DFT results

When orthorhombic SnSiO4 (#65) (+1% biaxial strain in the (010) plane) is calculated with GGA-PBE, the E(ε) − E(0) is 3.903 meV per atom and the average in-plane stress (tensile positive) is 6.380 GPa. We ran GGA-PBEsol on rhombohedral KLiBi2O6 (#155) and found that its volume per atom is 13.6 Å^3/atom.